First-principles data

We ran transition-state theory on r2SCAN+rVV10 on the reaction N-H* + Ru(EtCp)(dmpd) → N-Ru(dmpd)* + EtCpH (Ru(EtCp)(dmpd) = (2,4-dimethylpentadienyl)(ethylcyclopentadienyl)ruthenium) at a full inhibitor layer of acetic acid (bound by AcOH + NH2* → C2H3O2* + NH3; 4.3 per nm²) on a-Si3N4 slab terminated by NH2 (4.3 nm⁻²) and NH (4.3 nm⁻²) (1.16 nm² cell, gas at 10 Pa) (remark: not checked against measurements; a spectator ligand has slipped on or left its metal; its edge-sharing tetrahedra may be unusually reactive; one patch of a glass that a learned potential made; the slab has a lower form; with estimated vibrations) and found that its log10 of the frequency factor for reaction of the adsorbed molecule in s⁻¹ at 250 °C is 12.4 and its log10(k/s⁻¹) from the adsorbed state at 250 °C is -19.6.
We ran LC-ωPBE-D3(BJ)/SMD//B3LYP-D4 with no outer waters and a literature proton hydration energy on the acid–base equilibrium C2H3O2S⁻ ⇌ H⁺ + C2H2O2S²⁻ in aqueous medium (ligand, in any protonation state: thioglycolate) (remark: the same calculation in ωB97M-V/SMD missed its lab check; the method's mean absolute error on like measurements is 3.8 log units) and found that its −log Ka at 25 °C is 22.1.
When the gas-phase reaction WOF4 + SiH4 → W(O)HF3 + SiH3F is calculated with CCSD(T)//PBE0-D3(BJ) (remark: not checked against measurements), the Δ‡H (one step, 298 K, from separated reactants) is 97.6 kJ mol⁻¹.
When the recoil ejection of F from the surface of (2×1)-reconstructed Si0.5Ge0.5(100) surface with one H bonded to each dimer atom and 4.9 HF per nm² added afterward (kick along the outward normal to the F atom, which has 1 F-Si bond to the surface and is outermost, 1.22 nm² cell at 0 K) is calculated with r2SCAN molecular dynamics (remark: not checked against measurements), the outward E_kin of F after escape (estimate for 7.923 eV recoil) is 0.01 eV and the outward E_kin of F after escape (estimate for 9.733 eV recoil) is 2.33 eV.
When the gas-phase dissociative electron attachment e⁻ + tBuNH2 → NHtBu⁻ + H (parent molecule: tert-butylamine) is calculated with CCSD(T)//ωB97X-D3(BJ) (remark: not checked against measurements), the thermochemical threshold at 0 K is 3.45 eV.
When Sr2LiGe3 in Fmmm (r2SCAN structure, axes a < b < c) is calculated with HSE06, the G/A (ballistic) across (111) is 0.0859 ×10¹⁵ S/m².
We ran BEEF-vdW on rev-vdW-DF2 geometries on an ordered monolayer of the sulfonic acid C12H26O3S (R-SO3H → RSO3* + ½ H2, R = dodecyl) on pristine Mo(110) (remark: not checked against measurements; a small difference, which magnifies errors) and found that its ΔE_rxn per additional molecule for a coverage change from 3.58 to 4.09 nm⁻² (exothermic if negative) is -3.5 eV and its ΔE_rxn per additional molecule for a coverage change from 4.09 to 4.77 nm⁻² (exothermic if negative) is -2.5 eV.
When an O atom (in H2O, which has no bond to the surface; bonded to 2 H; accepting an H bond from O) of reacted H2O2 (split into OH (with H from the slab, on Si) and H2O (with no bond to the surface)) on 4H-SiC(0001):H (one H on every first-layer Si) (coverage 1.02 per nm²) is calculated with HSE06 ΔSCF on r2SCAN+rVV10 geometries (remark: not checked against measurements; other products may be lower), the chemical shift ΔEb of the O 1s photoelectron line, referred to O attached to H and a second O in gas-phase H2O2 is -1.63 eV.
We ran ωB97M-V//ωB97X-D3(BJ) on the gas-phase dissociation BH3(NMe3)⁺ → BH2(NMe3)⁺ + H (remark: not checked against measurements) and found that its D(0 K) is 0.69 eV.
We ran PBEsol on oxygen at the coincidence-lattice interface of molybdenum (110) with the titanium-terminated (111) face of TiN (one solute atom per 0.98 nm², matched at 14:13 surface cells, rotated by 0.8°, TiN strained by 0.2% and -2.7%) (remark: the same calculation in r2SCAN missed its lab check; an idealized interface, with no sites tried inside the TiN) and found that its Rice-Wang embrittlement energy per solute atom, signed negative for embrittlers and positive for cohesion enhancers, solute ending up on the Mo fracture surface is -0.92 eV.
When BHF(a) → BF(a) + H(a) on the Ir(111) facet is calculated with optB88-vdW//rev-vdW-DF2 (remark: the same calculation in rev-vdW-DF2 missed its lab check; the saddle is mainly another motion than the bond's breaking), the transition-state energy relative to the adsorbed reactant is 0.08 eV.
When Mg on Zn's site next to a vacancy of O in InGaZnO4 in P2/m (with its cations ordered, on the O site with 3 In + 1 Zn neighbours at a mean 2.12 Å, net spin 1 μB at charge +1 and 0 μB at charge 0, in a metastable form at charge 0) is calculated with HSE06 (remark: one charge is never the lowest (negative U); the pair isn't bound at some charges), the configuration coordinate displacement ΔQ for the +1/0 transition is 3.75 amu^½ Å and the largest atomic displacement between the +1 and 0 charge states is 0.18 Å.